First-principles data

With HISS, we obtain for a near-interface O vacancy in SiO$_2$/4H-SiC(11-20) (2.0 Å from interface 1 in a-SiO$_2$, coordinated by 2 Si) (remark: one site in one model; the same calculation in HSE06 missed its lab check) a thermodynamic charge-state transition energy (+2/0) measured from the valence band top of 4H-SiC of 0.17 eV.